compound & symmetry & system & method & remark & result \\
\hline
Si (silicon) & - & substitutional In, charge 0, spin 1/2, about Cs symmetry, nucleus: Si with 3 Si at 2.33 Å and 1 In at 2.60 Å, with the most spin & DD-PBE0 on HSE06 geometries & the cell is far too small for this state & spin-up minus spin-down electron count in the atom's Voronoi cell 0.119 electrons \\
3C-SiC & F-43m & interstitial C, 3C polytype, charge 0, spin 1, about D2d symmetry, nucleus: Si with 4 C at 1.88 to 1.90 Å, 3.05 Å from the atom with the most spin, mean of 4 alike & r2SCAN on HSE06 geometries & - & spin-up minus spin-down electron count in the atom's Voronoi cell 0.001 electrons \\
zinc-blende SiGe & - & defect pair of Si-site B and a Si monovacancy, an ordered alloy, charge 0, spin 1/2, about Cs symmetry, nucleus: Si with 4 Ge at 2.40 to 2.41 Å, 2.41 Å from the atom with the most spin, mean of 2 alike & DD-PBE0 on HSE06 geometries & - & spin-up minus spin-down electron count in the atom's Voronoi cell 0.045 electrons \\
monoclinic hafnia & - & B interstitial, charge -2, spin 1/2, about C1 symmetry, nucleus: Hf with 7 O at 2.05 to 2.24 Å, 4.72 Å from the atom with the most spin & HSE06 & this charge is never the stable one & spin-up minus spin-down electron count in the atom's Voronoi cell 0.008 electrons; l = 0 projected spin population in the atom's PAW sphere 0.001 electrons; p-projected spin magnetization within the atom's PAW sphere 0.001 electrons; d-orbital spin population in the atom's PAW sphere 0.008 electrons \\
alpha-quartz SiO2 & P3221 & Sn on Si's site next to a vacancy of O, charge +1, spin 1/2, about C1 symmetry, nucleus: Sn with 3 O at 1.93 to 1.95 Å, part of the defect and with the most spin & DD-PBE0 on HSE06 geometries & this charge is never the stable one & spin-up minus spin-down electron count in the atom's Voronoi cell 0.651 electrons \\
β-Si3N4 & P63/m & vacancy of N next to a vacancy of Si, charge 0, spin 1/2, on the N site with 3 Si at a mean 1.73 Å, about Cs symmetry, nucleus: Si with 4 N at 1.70 to 1.77 Å, 3.41 Å from the atom with the most spin, mean of 2 alike & DD-PBE0 on HSE06 geometries & - & spin-up minus spin-down electron count in the atom's Voronoi cell 0.000 electrons \\
hafnon (hafnium orthosilicate) & - & Si-site B, charge 0, spin 1/2, about Cs symmetry, nucleus: Hf with 8 O at 2.08 to 2.37 Å, 2.37 Å from the atom with the most spin & PBEsol on HSE06 geometries & - & spin-up minus spin-down electron count in the atom's Voronoi cell -0.009 electrons \\
Si2N2O & Cmc21 & Cu on Si's site, charge +1, spin 2, about C1 symmetry, nucleus: Si with 1 O at 1.61 Å and 3 N at 1.71 to 1.74 Å, 3.15 Å from the atom with the most spin, mean of 2 alike & PBEsol on HSE06 geometries & - & spin-up minus spin-down electron count in the atom's Voronoi cell 0.008 electrons \\
HfZrO$_{4}$ (HZO) & Pc, no. 7 & Hf-site Ge, polar orthorhombic phase, Hf and Zr in alternate (001) planes, charge +1, spin 1/2, about C1 symmetry, nucleus: Hf with 7 O at 2.01 to 2.60 Å, 2.6 Å from the atom with the most spin & DD-PBE0 on HSE06 geometries & - & spin-up minus spin-down electron count in the atom's Voronoi cell -0.003 electrons \\